DFT results

Compound & System & Method & Remark & log10 of the forward rate constant in s⁻¹ at 200 °C & log10 of the forward rate constant in s⁻¹ at 300 °C & log10 of the forward rate constant in s⁻¹ at 400 °C \\
\hline
reaction MoCp(CO)2(NO)* → Mo(cyclo[CCHCHCHCH])(CO)2(NO)* + H* on Mo(321) precovered with 10.8 H per nm² & slab cell with a surface area of 1.67 nm² & harmonic transition-state theory on RPBE//rev-vdW-DF2 & an adsorbed state may be short-lived; may be too fast, as any rise to the separated fragments isn't counted & -4.7 & -1.7 & 0.4 \\
the reaction Ru(Me-amd)2(CO)2* → Ru(CH3NC(CH3)NCH2)(Me-amd)(CO)2* + H* on Ru(0001) precovered with 15.7 Zn per nm² & 1.59 nm² cell, Me-amd: N,N'-dimethylacetamidinate & harmonic transition-state theory on RPBE//rev-vdW-DF2 & may be too fast, as any rise to the separated fragments isn't counted; the reactant is unbound in this method, so this means little & -1.3 & 1.1 & 2.8 \\